Q: What does r2SCAN give for Al2Ta3Si4 [C2]?
A: The shear modulus μ is 132 GPa and the Young's modulus is 317 GPa.

Q: What does r2SCAN+rVV10 give for (CH6N3)(C3H2O5N5)·H2O [P-1]?
A: The ρ is 1.85 g cm⁻³, the signed distance to the hull of all other phases (positive above) is 311 meV per atom and the energy of cohesion is 4.30 eV/atom.